First-principles data

The band of the skeletal bend at Zr bonded to six O (mixed with the skeletal bend at Zr bonded to seven O; symmetric Hf-O stretch of O bonded to Hf and two Zr; one mode per cell) at the reacting site after the step O-H* + HfCl4 → O-HfCl3* + HCl on hydroxylated monoclinic ZrO2(001), with 7.5 bridging OH per nm² (1.1 nm² cell) was studied in rev-vdW-DF2 (remark: such values missed their lab check in r2SCAN+rVV10; the product may have lower forms), where its band position (harmonic approximation) equals 600 1/cm. Within rev-vdW-DF2, Al(CH₃)₃ on Al/Sc-terminated Al₃Sc(111) with 8.6 preadsorbed CH₃ per nm² (surface cell area 1.16 nm²) (remark: this method missed its lab check on clean surfaces) is found to have an adsorbate binding energy (negative = attractive) of -0.61 eV. Within DFT-PBEsol, the band of the rock of NH2 bonded to Si (4 modes per cell) at the reacting site after the step Mo(CO)6 → Mo(CO)5* + CO on β-Si3N4(0001) with 6.0 NH2 and 6.0 NH per nm² (1.5 nm² cell) (remark: not checked against measurements; the product may have lower forms) is found to have an IR intensity per cell with the field normal to the surface of 19 km/mol. the Si-N cleavage reaction in the SiN_x wet etch by aqueous H₃PO₄ (model cluster Si(NH₂)₂(OH)-NHSiH₃) (1 further explicit water, etchant at 1 mol/L, associative path) was studied in LC-ωPBE-D3(BJ)/SMD//B3LYP-D4 (remark: this method missed its lab check; the vibrations don't confirm a saddle), where its Gibbs free energy of the first transition state (Si-O bond formation and H transfer) relative to the separated reactants at 25 °C equals -0.6 kJ mol⁻¹. Within LAK on r2SCAN geometries, a metal with a share of the trapped electrons at an O vacancy holding one H (charge -1; with two electrons trapped on metals) in InGaZnO₄ in the amorphous phase (remark: such values missed their lab check, which had only other elements; a learned potential made the glass; most sites may ionize in a larger cell; some sites aren't minima in HSE06; some sites include a lasting rearrangement of the glass; most sites are probably less stable than at charge +1) is found to have an average magnitude of C_Q = e²qQ/h for ¹¹⁵In over 50 sites where the species is In of 284 MHz, a ¹¹⁵In quadrupole coupling e²qQ/h (C_Q), smallest magnitude among 50 sites occupied by In of 82 MHz, a largest absolute ¹¹⁵In quadrupole coupling constant C_Q among 50 sites where the atom is In of 526 MHz, a site-to-site variation in the absolute ¹¹⁵In quadrupole coupling constant C_Q (1σ, 50 indium sites) of 102 MHz, an absolute value of C_Q(¹¹⁵In), averaged over the 14 sites with 3-fold oxygen coordination of 359 MHz and an absolute value of C_Q(¹¹⁵In), averaged over the 22 sites with 4-fold oxygen coordination of 260 MHz. Within ωB97M-V/SMD//B3LYP-D4, In–P bond cleavage in In(OH)₂(H₂O)-PH₂ (a cluster model of InP) by OH⁻ in aqueous solution (6 extra explicit H2O, [etchant] = 1 M, hydrolysis pathway) (remark: this method missed its lab check; the change with temperature is unreliable; the metal has fewer neighbors than in many solids, so may react far more easily than its film; the metal may hold too few waters; ωB97M-V's barriers on metals are below measured ones) is found to have a free energy of activation ΔG_act (80 °C, max. rise from reactants or any prior minimum) of 98.0 kJ mol⁻¹ and a common logarithm of the transition-state theory (TST) rate per bond per second in 1 molar etchant at 80 °C of -1.6. The reaction S (adatom) + Si (top layer) → S (top layer) + Si (adatom) (an adatom's exchange into the top layer) on clean Si(001)-(2×1) surface, ε_xx = ε_yy = +3.0% (2.51 nm² surface cell) was studied in transition-state theory on HSE06-D3(BJ)//r2SCAN+rVV10 (remark: not checked against measurements; a bare dimer is flat rather than buckled in some state; a lower path may exist; a structure isn't fully relaxed; on this stretched face a flat dimer may be lower; this method's largest rise lies between other states), where its common logarithm of the rate constant in s⁻¹ for going from an intermediate over the barrier at 400 °C equals -4.1, its common logarithm of the rate constant in s⁻¹ for going from an intermediate over the barrier at 600 °C equals -0.1, its common logarithm of the rate constant in s⁻¹ for going from an intermediate over the barrier at 800 °C equals 2.4 and its common logarithm of the rate constant in s⁻¹ for going from an intermediate over the barrier at 1000 °C equals 4.2. gaseous Si(SiH3)F3 (name: trifluoro(silyl)silane) was studied in binary-encounter-Bethe (BEB) theory on G0W0 levels//ωB97X-D3(BJ) (remark: not checked against measurements), where its peak position of the electron-impact ionization cross section equals 88 eV. Within HSE06 on r2SCAN geometries, a Zn atom (bonded to 5 O; 2.70 Å from the defect) at an O vacancy with one H 2.9 Å away (charge -1; as H on metal; the missing O was bonded to 1 Ga and 2 Zn; the metals nearest to the vacant site are Ga at 1.5 Å, Zn at 1.7 Å, Zn at 1.8 Å, Zn at 2.7 Å and Ga at 3.3 Å) in amorphous InGaZnO_x (In/Ga/Zn molar ratio 1/3/6) (remark: such values missed their lab check; a learned potential made the glass; metals trap two of the electrons, and in HSE06 such forms are almost never as stable as charge +1) is found to have a C_Q(⁶⁷Zn) of 19.6 MHz. Within r2SCAN ΔSCF on r2SCAN+rVV10 geometries, a B atom (bonded to 3 F, and to O of the surface) of intact adsorbed BF3 on fluorine-terminated m-HfO₂(001) with a bridging F density of 7.6 nm⁻² (surface coverage 0.95 nm⁻²) (remark: its lab check passed, but had no case like this; one of several forms of this termination; the surface is metastable, as it has a lower form) is found to have a BE(B 1s) relative to E_vac of the surface prior to adsorption (single-line experimental calibration) of 200.20 eV. An O atom (bonded to 1 In and 2 Ga; 3.72 Å from the defect) at interstitial H (charge -1; as a hydroxyl; nearest metals Ga at 2.5 Å, In at 2.7 Å, Ga at 2.8 Å, Ga at 3.0 Å and In at 3.1 Å) in a-In-Ga-O (cation ratio In:Ga = 1:2) was studied in HSE06 on r2SCAN geometries (remark: such values missed their lab check; a learned potential made the glass; metals trap two of the electrons, and in HSE06 such forms are almost never as stable as charge +1), where its nuclear quadrupole coupling constant C_Q of ¹⁷O equals 5.81 MHz. Within r2SCAN+rVV10, the reaction O-InEt2* + O3 → O-InEt(OOOEt)* (oxidant's insertion; following O-H* + InEt3 → O-InEt2* + C2H6; the grafted In is bonded to one O and one OH of the surface) on α-cristobalite SiO₂(101) with single silanols (one OH per surface Si) at 4.9 per nm² (1.63 nm² surface cell) (remark: not checked against measurements; an electron probably moves on adsorption; the surface has already gained unpaired spins) is found to have a precursor-state adsorption energy before reaction (negative = bound) of -1.26 eV. An O atom (bonded to 3 In and 1 Zn; 2.66 Å from the defect) at an O vacancy (charge +2; the missing O was bonded to 1 In and 3 Zn; nearest metals Zn at 1.9 Å, Zn at 2.3 Å, Zn at 2.4 Å, In at 2.5 Å and In at 3.3 Å) in a-In-Zn-O (cation ratio In:Zn = 2:1) was studied in DFT (r2SCAN) (remark: not checked against measurements; a learned potential made the glass; without the cell's charged background, about 0.2 eV higher per unit of positive charge; with the core hole its sign may differ), where its initial-state oxygen 1s core-electron binding energy minus its mean value in the film without defects equals 0.45 eV and its O 1s BE shift (initial state only, same atom, defective minus pristine) equals 0.23 eV. Iᵢ in RuAl (Pm-3m) (another low site, I takes a site of Al and pushes that atom out, I next to 7 Ru and 5 Al, host Al/Ru displaced off the lattice sites, 0.13 Å from the nearest ideal Al site) was studied in DFT (r2SCAN) (remark: not checked against measurements; the lowest interstitial has a host atom off its site, which may take a high barrier to reach; the small cell strains the interstitial, raising its energy), where its energy relative to the most stable r2SCAN site (I with 8 Ru and 5 Al neighbors, host Al displaced off the lattice sites) excluding zero-point energy equals 0.00 eV. Within hybrid DFT (HSE06), a nearest-neighbor Te_Si–Bi_Si pair in diamond cubic Si (most favourable atomic arrangement for each defect charge) (remark: the pair may not be bound) is found to have a formation enthalpy change ΔH_f of the defect (q = +3, E_F = E_VBM) at -1.5% hydrostatic volumetric strain of 269 meV, a formation enthalpy change ΔH_f of the defect (q = +3, E_F = E_VBM) at +1.5% hydrostatic volumetric strain of -262 meV, a change in defect formation energy at -1% strain under uniaxial stress along [110] for charge state +3, most favorable orientation, Fermi level at the VBM of 317 meV and a change in defect formation energy at +1% strain under uniaxial stress along [110] for charge state +3, most favorable orientation, Fermi level at the VBM of 6 meV. Within HSE06 on r2SCAN geometries, germanium-doped α-Ga₂O₃ (R-3c), 3.12% Ga-site substitution, 1.3×10²¹ cm⁻³ (periodically repeated neutral dopants, lattice constants fixed at the undoped r2SCAN values, no SOC) (remark: this method missed its lab check) is found to have a calculated ΔE_g (undoped host, same electron density, jellium background) of -0.138 eV, an optical mass m_opt with the donors replaced by host atoms and jellium at the same free-electron count of 0.411 m0 and an unscreened ħω_p (undoped host, same electron count, jellium background) of 2.08 eV.